formula & space group & case & theory & remark & result \\
\hline
Pt₅Zn₃ & Cmmm, #65 & Hg dopant on a Zn site (Hg_Zn) (next to 8 Pt and 4 Zn), doped with 16.7% mercury & optB86b-vdW & - & DOS within ~0.4 eV of EF 0.553 states/eV per atom \\
MgHgO2 & R-3m & In substituting for Mg, 1 in 13 & r2SCAN & doubtful & substitution energy 2.75 eV \\
UFe₈Al₄ & C2/m, #12 & - & LDA & doubtful & DOS within ~0.4 eV of EF 1.219 states/eV per atom; spin polarization P close to the Fermi level -16.17 %; largest single-site spin moment (m_max) 1.613 Bohr magnetons \\
(100) Cd₄FeOSe₄ surface & I4̄, #82 & slab thickness = 4.5 Å & PBEsol & - & E_surf 0.54 J/m² \\
MoBiF₆ & R3̄, #148 & neutral Mo on the Bi site (Mo_Bi), 32-atom supercell, referenced to the pure elements & r2SCAN & - & E_f -0.01 eV \\
ZrPt₂S₆ & C2/m, #12 & 2D sheet, N = 2 layers & r²SCAN+D3(BJ)+SOC & doubtful: the cells may differ in a second way, such as a distortion that only some of them made, so their differences needn't come from the stated change & electron affinity χ 4.91 eV \\
V₂Mo₂Al₃ & R3̄m, #166 & - & SCAN+rVV10 & doubtful: it includes the strain energy of another functional's geometry & formation enthalpy -0.25 eV per atom \\
HfZr₂MoN₄ & P3m1, #156 & C dopant on a N site (C_N) (next to 3 Hf and 3 Mo), 1 in every 16 substituted & r²SCAN+SOC & - & substitution energy 0.61 eV \\
Li₂TeI₆ & - & 2D sheet & HSE06 & - & computed widest DOS gap near the Fermi level EF 2.853 eV; computed E_LUMO − E_HOMO 2.853 eV \\
ordered YSe₀.₇₅S₀.₂₅ & Pm3̄m, #221 & Bi dopant on an Y site (Bi_Y) (next to 6 Se), 1 in every 16 substituted & MS1 & doubtful: it includes the strain energy of another functional's geometry & substitution energy 3.50 eV \\
zeta-Cu₁₀Sn₃ & P6₃/m, #176 & Bi dopant on a Sn site (Bi_Sn), 1 in every 6 substituted & MS0 & - & DOS within ~0.4 eV of EF 0.244 states/eV per atom \\
YbFe4Ge2 & P42/mnm & - & r2SCAN & 4f moments left out & net magnetic moment μ 1.23 μB/atom \\